Simulation summary

Formula & Method & Result \\
\hline
NbRuSb(110)/AlSb(110) heterointerface & r2SCAN+rVV10 with HSE06 band edges & VBO (NbRuSb − AlSb) 0.463 eV; CBO (NbRuSb − AlSb) -0.0975 eV \\
t-ZrO$_{2}$(001)/MgO(100) heterointerface & r2SCAN+rVV10 with HSE06 band edges & VBO (ZrO$_{2}$ − MgO) -1.14 eV; CBO (ZrO$_{2}$ − MgO) -2.14 eV \\
ZnGeP$_{2}$(100)/Ta$_{3}$N$_{5}$(110) heterointerface & r2SCAN+rVV10 with HSE06 band edges & VBO (ZnGeP$_{2}$ − Ta$_{3}$N$_{5}$) 1.57 eV; CBO (ZnGeP$_{2}$ − Ta$_{3}$N$_{5}$) 1.20 eV \\
ZnRh$_{2}$O$_{4}$(100)/InP(100) heterointerface, fit 2 & r2SCAN+rVV10 with HSE06 band edges & VBO (ZnRh$_{2}$O$_{4}$ − InP) -0.999 eV; CBO (ZnRh$_{2}$O$_{4}$ − InP) 0.553 eV \\